Cl in an interstitial position in rhombohedral aluminium trifluoride was studied in G0W0 from r2SCAN + r2SCAN relaxation energies (remark: a lower state may be missing; an unsure finite-size correction; the carriers may be the host's own; a charge may not be stable; the host's gap may be too narrow; the guest may have taken a host atom's site; not converged with the cell's size; not checked against measurements), where its transition level above valence band (+3/+2) equals 2.47 eV.
The complex formed by H in an interstitial position and H in an interstitial position in hafnium(IV) silicate (HfSiO$_4$) (I4$_1$/amd) (most stable configuration of each charge state) was studied in DFT-HSE06 (remark: the pair may not be bound; not checked against measurements), where its transition level above valence band (+2/0) equals 3.85 eV, its pressure coefficient of the transition level's height above the valence band (+2/0) equals -3 meV/GPa and its pressure coefficient of the transition level's depth below the conduction band (+2/0) equals 27 meV/GPa.